2H-AlN, (Zr<sub>Al</sub>–Y<sub>Al</sub>) defect complex, charge 0, spin 1/2, about Cs symmetry, nucleus: Al with 4 N at 1.87 to 1.93 Å, 3.0 Å from the atom with the most spin
functional: PBEsol on HSE06 geometries
remark: the isotropic part lacks core polarization
isotropic ²⁷Al HFCC: 33.6 MHz
²⁷Al dipolar hyperfine coupling b (A<sub>∥</sub> = a<sub>iso</sub> + 2b): 0.71 MHz

alpha-Al2O3 (R-3c), Hf on Al's site next to Zr on Al's site, charge -1, spin 1/2, about C1 symmetry, nucleus: Al with 6 O at 1.74 to 2.06 Å, 3.33 Å from the atom with the most spin, mean of 2 alike
functional: r2SCAN on HSE06 geometries
remark: the isotropic part lacks core polarization
isotropic ²⁷Al HFCC: 19.2 MHz
²⁷Al dipolar hyperfine coupling b (A<sub>∥</sub> = a<sub>iso</sub> + 2b): 1.11 MHz